Computed values

Bi2Ca4S [I4/mmm] | r2SCAN+rVV10 | energy separation ΔE to the next valence band: 0.15 eV